Within phonons alone in PBEsol, with the spins held in order, at 300 K, Cu3NiMnGd (Amm2) is found to have an electron-phonon resistivity ρe-ph at room temperature of 19.99 μΩ cm and an electron MFP for e-ph scattering ℓe-ph(300 K) of 11.3 nm.

Within phonons alone in r²SCAN, at 300 K, Zr2BeB3 (P-6m2) (spin-orbit: if heavy) is found to have an electron-phonon resistivity ρe-ph at room temperature of 9.44 μΩ cm and a conduction-electron mean free path at room temperature calculated with r2SCAN plus any correction for spin-orbit interaction of 12.2 nm.